When polar orthorhombic (Pca21) Hf0.5Zr0.5O2 with La on 6.25% of the cation sites and compensating vacancies on 1.56% of the O sites ((001) film at +1% biaxial strain, one quasi-random Hf15Zr15La2O63 cell, single domain, axis 1 the long one and 3 along the polarization as counted from fluorite) is calculated with GGA-PBEsol (remark: not checked against measurements), the piezoelectric stress constant e33 is -1.73 C/m2, the piezoelectric stress constant e31 is -2.05 C/m2, the piezoelectric stress constant e32 is -1.73 C/m2, the piezoelectric stress constant e15 is -0.45 C/m2 and the piezoelectric stress constant e24 is 0.57 C/m2.
We ran r²SCAN on Ni-doped polar orthorhombic Hf0.5Zr0.5O2 (Pca2₁) with Ni on 6.25% of cation sites and charge-compensating vacancies on 3.12% of O sites (cell and ions relaxed to zero stress, single Hf15Zr15Ni2O62 SQS cell, single-domain state, 1 along the long axis, 3 along P measured from the fluorite phase) (remark: not checked against measurements) and found that its piezoelectric stress constant e33 is -0.76 C/m2, its piezoelectric stress constant e31 is -1.07 C/m2, its piezoelectric stress constant e32 is -1.19 C/m2, its piezoelectric stress constant e15 is -0.11 C/m2 and its piezoelectric stress constant e24 is 0.67 C/m2.